AuSc3O6 (space group P-1), at 600 K | r²SCAN | cubic forces at classical thermal displacements percent of harmonic: 21 | four phonon percent of heat carrying phonons scattering: 9 | tunnelling percent of conductivity: 19
Cu2ZnO4 (space group Fd-3m), at 300 K | r²SCAN | cubic forces at classical thermal displacements percent of harmonic: 18 | four phonon percent of heat carrying phonons scattering: 5 | tunnelling percent of conductivity: 1
BiMgO(PO4) (space group P21/c), at 300 K | r²SCAN | cubic forces at classical thermal displacements percent of harmonic: 13 | four phonon percent of heat carrying phonons scattering: 7 | tunnelling percent of conductivity: 14
Mn5Si3-type Zr5Si3 (space group P6_3/mcm), temperature: 300 K | r²SCAN | cubic forces at classical thermal displacements percent of harmonic: 12 | four phonon percent of heat carrying phonons scattering: 2 | tunnelling percent of conductivity: 1